Calculated properties

scheelite ZrGeO₄, substitutional Si impurity at the Ge site (SiGe), dopant: Si, 25%
functional: r2SCANh
calculated widest DOS gap near the Fermi level E_F: 5.507 eV
calculated electronic gap between occupied and empty levels: 5.507 eV

SrBeF₄ [P2₁/c, monoclinic], substitutional Cu impurity at the Be site (CuBe), site fraction 1/8
functional: r2SCAN meta-GGA
remark: doubtful
calculated widest DOS gap near the Fermi level E_F: 4.081 eV